Computed values

Q: What does DFT-PBE give for hafnium titanate(100) surface (Pmn2_1) (t_film = 3.9 Å)?
A: The electron affinity is 3.40 eV.

Task: estimate the PBEsol+D3(BJ) result for a 2D slab of antimony oxysulfide.
Answer: electron affinity 3.49 eV

Q: What does DFT-PBE give for a 2D slab of SnGeCr2Te6 (remark: doubtful)?
A: The electron affinity is 4.68 eV.

Task: estimate the DFT-HSE06 result for the (11-20) surface of Sr2H3I (P-3m1) (10.6 Å film).
Answer: electron affinity 1.05 eV

Q: What does DFT-PBEsol give for t-hafnium(IV) oxide(100) surface (t_film = 7.1 Å)?
A: The electron affinity is 2.11 eV.
Measurements on HfO2 (phase not stated) find an electron affinity of 2.7 eV.

Q: What does DFT-PBE give for a (001) film of MgS (about 10 Å thick, with Sr for the outermost Mg)?
A: The electron affinity is 2.52 eV.

Task: estimate the DFT-r2SCAN result for B2 caesium hydride(110) surface (t_film = 10.9 Å).
Answer: electron affinity 0.39 eV

Task: estimate the DFT-PBE result for magnesium germanium nitride(11-20) surface (R-3m) (t_film = 5.9 Å).
Answer: electron affinity 3.66 eV

Task: estimate the DFT-PBE result for ditantalum pentoxide(010) surface (Cmmm) (t_film = 6.5 Å).
Answer: electron affinity 3.54 eV
In experiments on Ta2O5 (phase not stated), the electron affinity is 3.3 eV.

Q: What does DFT-r2SCAN give for a 2D slab of FePTe3?
A: The electron affinity is 4.75 eV.

Q: What does DFT-PBE give for lutetium sesquisulfide(0001) surface (R-3c) (t_film = 6.0 Å)?
A: The electron affinity is 2.87 eV.

Task: estimate the DFT-PBEsol result for Si5C3Ge2(100) surface (C2) (t_film = 11.4 Å).
Answer: electron affinity 4.29 eV

Q: What does DFT-PBEsol give for the (100) surface of In2Al3P5 (Imm2) (4.0 Å film)?
A: The electron affinity is 3.87 eV.

Q: What does revPBE+D3(BJ) give for MgCdZn3S5(11-20) surface (R3m) (t_film = 7.8 Å)?
A: The electron affinity is 3.10 eV.

Task: estimate the rev-vdW-DF2 result for a 2D slab of MoSSe (C2/m) (1L).
Answer: electron affinity 4.10 eV

Q: What does DFT-PBEsol give for In2Ga3PAs4(100) surface (I-4m2) (t_film = 8.2 Å)?
A: The electron affinity is 3.99 eV.